- amorphous mixed oxide of indium, gallium and zinc in the atomic proportions 4:2:3, Zn atom (bonded to 4 O; 3.91 Å from the defect) at an O vacancy holding two H (charge +2; as one H on metal and a hydroxyl; the missing O was bonded to 2 In and 2 Ga; nearest metals Ga at 1.8 Å, Ga at 2.2 Å, In at 2.4 Å, In at 2.5 Å and Zn at 3.5 Å): r2SCAN (remark: such values missed their lab check; a learned potential made the glass) ⁶⁷Zn quadrupole coupling constant (C_Q) 6.1 MHz, quadrupolar asymmetry 0.78
- beta-Ga₂O₃, copper dopant on a gallium site (CuGa), at the Ga site with 6 O neighbors (average distance 2.00 Å), spin moment 3 μB in the +1 charge state and 2 μB in the 0 charge state: HSE06 (remark: such values missed their lab check) effective mode energy in charge state +1, one-dimensional +1/0 configuration coordinate 34 meV, relaxation energy in charge state 0, from the equilibrium geometry of charge state +1 1.25 eV, Huang–Rhys factor in charge state 0, starting from the geometry of charge state +1 29, effective mode energy in charge state 0, one-dimensional +1/0 configuration coordinate 38 meV, photoluminescence linewidth at 0 K for recombination of a conduction-band electron with the defect in charge state +1 0.63 eV
- a-InGaZnO₄ obtained at a quenching rate of 3 K ps⁻¹, O atom (bonded to 1 In, 1 Ga and 1 Zn; 2.92 Å from the defect) at interstitial H (charge -1; as H on metal; nearest metals In at 1.7 Å, Zn at 2.5 Å, Ga at 2.7 Å, Ga at 2.7 Å and Ga at 3.6 Å): LAK on r²SCAN geometries (remark: such values missed their lab check; a learned potential made the glass; usually not the lowest form at this charge; includes a lasting rearrangement of the glass) ¹⁷O quadrupole coupling C_Q (eQV_zz/h) 5.28 MHz
- non-crystalline SiC hydrogenated to 42 at.% H (cell formula Si₄₀C₄₄H₆₀), reaction Si-H + HCl → Si-Cl + H2 of one molecule with one Si-H bond, attack at a single representative 1.48 Å bond, on a four-coordinate Si with H at 1.48 Å and C at 1.92, 1.93 and 2.03 Å, departing H bound to 1 Si: r²SCAN on r²SCAN+rVV10 geometries (remark: not checked against measurements; the glass is a bond-switching model) E(pre-reaction complex) − E(empty glass) − E(free molecule) 0.55 eV